With HSE06 on r2SCAN geometries, we obtain for an O atom (bonded to 1 In, 1 Ga and 1 Zn; 3.71 Å from the defect) at interstitial H (charge -1; as a hydroxyl; nearest metals Zn at 2.4 Å, Ga at 2.5 Å, In at 2.6 Å, In at 2.7 Å and Zn at 3.0 Å) in amorphous InGaZnO4 (cooled at 3 K/ps) (remark: such values missed their lab check; a learned potential made the glass; it may ionize in a larger cell; metals trap two of the electrons, and in HSE06 such forms are almost never as stable as charge +1; includes a lasting rearrangement of the glass) a quadrupole coupling C_Q of ¹⁷O of 3.39 MHz.